* bare Mo(110) slab, reaction GaCl3 → GaCl2* + Cl* at a full inhibitor layer of (dimethylamino)trimethylsilane (bound by SiMe3(NMe2) → SiC5H14N* + ½ H2; 2.0 per nm²), 1.54 nm² of surface per supercell: rev-vdW-DF2//r2SCAN+rVV10 (remark: not checked against measurements; other bonds change too; the inhibitors move aside, over an unknown barrier) reaction energy (from the separated reactants to the adsorbed products) -4.11 eV
* decomposition of adsorbed Si(CH₃)₃(OH) to adsorbed Si(CH₃)₂(OH) and adsorbed CH₃ on the Ru(0001) surface: optB88-vdW//rev-vdW-DF2 (remark: not checked against measurements) reaction energy (each species adsorbed separately) -0.59 eV